Calculated properties

With a mean-field microkinetic model on r²SCAN+rVV10//rev-vdW-DF2 (worse than guessing on published processes), we obtain for ruthenium thermal ALD on the Ru(0001) surface with alternating exposures to Ru(C6H6)(trimethylenemethane) and O2 (doses: 10 Pa for 2 s then 100 Pa for 10 s, with 5 s purges, tmm: trimethylenemethane) (remark: this model missed its lab check; the model has no sink for the precursor's carbon, so any that stays limits growth; self-limited growth) a net Ru deposition per ALD cycle at 400 °C of 4.6 atoms/nm².